Simulation summary

- Hf₂Sc₃N₄ (C2/m): r²SCAN rigidity modulus 128 GPa, modulus of elasticity in tension 314 GPa
- AlCuSeS (Cc): DD-RSH-CAM with spin-orbit coupling calculated minimum direct energy gap less the fundamental gap with the dielectric-dependent range-separated hybrid DD-RSH-CAM 0.00 eV
- NaGaGe2O6 (C2/c): Boltzmann equation in r2SCAN relative coherence contribution to the lattice thermal conductivity at 300 K (BTE, r2SCAN) 15.06 %, ratio of κL in the most conductive direction to that in the least conductive at 300 K (Boltzmann transport, r²SCAN) 1.53, r2SCAN phonon thermal conductivity κph in the direction of poorest heat conduction at 300 K 3.06 W/m-K, average relative linewidth ⟨Γ/ω⟩ at 300 K from the r2SCAN phonon Boltzmann equation 2.97 %, lattice thermal conductivity (κxx + κyy + κzz)/3 at 300 K (r2SCAN, BTE) 3.71 W/m-K
- PdNa₂P (100) surface (Cmcm): r2SCAN+rVV10 vacuum work function 2.4 eV
- DyYO3 (C2): r²SCAN (remark: 4f moments left out) net magnetic moment μ 0.0 Bohr magnetons per atom
- SrAg6Sn2 (P4/mmm): r²SCAN cell volume per atom 22 Å3/atom
- calcium-ferrite-type CaGa2O4 (Pnma): r2SCAN, of the electrons alone, at long wavelengths optical birefringence 0.035, refractive index (RI) 1.989 [lab value: CaGa2O4 (phase not stated): refractive index = 1.751 (at 589 nm, least principal value)]
- NiAs-type titanium monoantimonide (112̄3) surface: r2SCAN+rVV10 γ_surf 1.4 J m⁻²
- BeGeN2 (I-42d): r2SCAN+U K0 209 GPa
- ZnSb₂F₈ (C2/m): HSE06 minimum vertical separation between the two lowest conduction bands near the CBM (HSE06, up to 5 eV) 0.17 eV
- Rh₁₄Sr₅B₁₀ (Fmmm): r2SCAN, with independent particles thin-film extinction coefficient (k) at λ = 365 nm 2.02, n_film(365 nm) 2.49
- W₃Nb (Fm3̄m): r2SCAN+rVV10 cell volume per atom 16 Å3/atom